Simulation summary

With r2SCAN+rVV10, we obtain for GdPSeS3 [P-1] a hole effective mass at 14° from [1−1−1] of 0.79 m_0, a hole effective mass at 17° from [110] of 2.0 m_0 and a hole effective mass at 20° from [101] of 3.7 m_0.

With r2SCAN+rVV10, we obtain for C3H5N3O5Sr [Ima2] an a-axis hole mass mh,a of 8.7 m_0, a mh* (∥ b) of 14 m_0 and an effective mass of holes in the c direction of 16 m_0.

With r2SCAN, we obtain for LiAuP2 [Cc] a mh* normal to the bc plane of 0.16 m_0, a mh* (∥ b) of 0.98 m_0 and an effective mass of holes in the c direction of 2.0 m_0.

With r2SCAN+rVV10, we obtain for Sr4AsSe2Cl [I4/mmm] a hole eff. mass (ab plane) of 0.52 m_0 and an effective mass of holes in the c direction of 1.1 m_0.

Calculations on C10H8F2O2 [P-1] with r2SCAN+rVV10 yield a hole effective mass at 5° from [1−11] of 6.3 m_0, a hole effective mass at 19° from [110] of 23 m_0 and a hole effective mass at 19° from [011] of 35 m_0.

With r2SCAN, we obtain for Y11Nb3O24 [P1] a m* of holes at 16° from the normal to (100) of 4.6 m_0, a hole effective mass at 15° from [01−1] of 14 m_0 and a hole effective mass at 15° from [111] of 20 m_0.

With r2SCAN, we obtain for InGa7O12 [P-1] a hole effective mass at 4° from [1−11] of 2.2 m_0, a hole effective mass at 17° from [11−1] of 8.5 m_0 and a hole effective mass at 17° from [1−1−1] of 16 m_0.

Calculations on Zn2(O2)F4 [C2/m] with r2SCAN+rVV10 yield an a-axis hole mass mh,a of 6.0 m_0 and a mh* (∥ b) of 18 m_0.

With r2SCAN+rVV10, we obtain for C14H19NO5 [P1] a hole effective mass at 21° from [111] of 3.6 m_0 and a hole band mass in a direction inclined at 4° to [100] of 13 m_0.

Calculations on Ti2CoRhSb2 [Pm] with r2SCAN yield a mh* (∥ b) of 0.88 m_0, an a-axis hole mass mh,a of 1.1 m_0 and a hole effective mass mh* normal to the (001) plane of 16 m_0.

Calculations on Tl2CeAg2S4 [C2/m] with r2SCAN+rVV10 yield a mh* (∥ b) of 0.83 m_0, a hole effective mass at 5° from [10−1] of 5.1 m_0 and a hole effective mass at 27° from the c* axis of 9.2 m_0.

Calculations on CaMg2(PO4)2 [P-3] with r2SCAN yield a hole eff. mass (ab plane) of 20 m_0 and an effective mass of holes in the c direction of 3.7 m_0.